Calculated properties

r²SCAN+rVV10 gives C32H26O6 (P-1) a ⟨q_Bader⟩(C) of 0.17 e, a ⟨q_Bader⟩(H) of 0.06 e and a ⟨q_Bader⟩(O) of -1.17 e. r2SCAN predicts that the Sc-Ir-Pt-Sn compound ScIrPtSn (F-43m) has a ħω_p of 5.32 eV, a root-mean-square Fermi velocity of 5.70 ×10⁵ m/s and a ρ·λ of 10.4 ×10⁻¹⁶ Ω m². r²SCAN+rVV10 gives the zirconium sulfide ZrS2 (R-3m) an elastic modulus c11 of 139 GPa, an elastic modulus c12 of 28.7 GPa, an elastic modulus c13 of 9.9 GPa, an elastic modulus c33 of 32.5 GPa, an elastic modulus c44 of 4.1 GPa and an elastic modulus c14 of -1.2 GPa. r²SCAN+rVV10 gives C18H20Cd2N10O12 (P-1) a hole effective mass at 27° from the a axis of 2.5 m0, a hole effective mass at 23° from the b axis of 13 m0 and a hole effective mass mh* at 3° to the [1−11] axis of 23 m0. r2SCAN gives the barium rhodium palladium silicide BaRhPdSi2 (I-4m2) an absorptive part of the interband relative permittivity at 3 eV of 7.7 and an absorptive part of the interband relative permittivity at 5 eV of 6.0. r2SCAN predicts that the lanthanum yttrium rhodium arsenide La2YRh4As3 (P-4m2) has an average atomic basin volume of lanthanum from Bader analysis of 21.1 Å3, an average atomic basin volume of yttrium from Bader analysis of 14.8 Å3, an average atomic basin volume of rhodium from Bader analysis of 20.1 Å3 and an average atomic basin volume of arsenic from Bader analysis of 19.8 Å3. r2SCAN predicts that the scandium germanide Sc3Ge7 (Cmmm) has a calculated energy band gap of 0.00 eV. r2SCAN predicts that the Ti-Cr-Ru compound Ti4CrRu3 (P4/mmm) has a N(EF) of 0.51 per eV per atom. HSE06 gives Br1 Ho1 Mo1 O4 (P-1) (remark: 4f levels left out) a calculated minimum vertical gap between the valence and conduction bands of 3.27 eV. r²SCAN+U predicts that the copper cobalt chloride Cu2CoCl4 (I-42m) has a distance to the convex hull of 33 meV per atom and a density ρ of 3.61 g/cm^3. r2SCAN predicts that the potassium lithium rhodium oxide K3LiRhO4 (C2/c) has a nearest-neighbour Li–O distance of 1.90 angstrom, a nearest-neighbour Rh–O distance of 1.90 angstrom and a nearest-neighbour K–O distance of 2.66 angstrom. r2SCAN predicts that Ni2Cu3 (R-3m) has a minimum Cu–Cu interatomic distance of 2.49 angstrom and a minimum Ni–Ni interatomic distance of 2.49 angstrom. r²SCAN+rVV10 gives Ba2 Br2 C1 N2 (C2/m) a splitting of the top two valence bands of 0.00 eV. r²SCAN+rVV10 gives the cadmium indium tin bromide CdInSnBr5 (C2/c) a main component Vzz of the EFG tensor at Cd of -4.26 ×10²¹ V/m², an EFG asymmetry parameter η at the Cd site of 0.09, a main component Vzz of the EFG tensor at In of 6.46 ×10²¹ V/m², an EFG asymmetry parameter η at the In site of 0.24, a magnitude of the In quadrupole coupling constant of 121 MHz and a highest In NQR frequency of 20.0 MHz. r2SCAN gives the strontium calcium scandium oxide SrCa2Sc6O12 (P-3) an elastic modulus c15 of -2.1 GPa. r²SCAN+rVV10 predicts that Am1 Cl1 I1 (Pnma) has a site-projected magnetic moment of Am of 6.61 μB.